Simulation summary

When Ba2Pt3 [R-3m, No. 166] is calculated with r2SCAN meta-GGA, the ρ_calc is 11.22 g/cc, the ΔE vs. competing phases is 131 meV atom⁻¹, the crystal binding energy relative to isolated atoms is 4.99 eV per atom and the Fermi-level density of states is 0.25 per eV per atom. We ran r2SCAN meta-GGA on a (110) slab of CsCuO [I4/mmm, No. 139] and found that its surface energy γ is 0.21 J m⁻².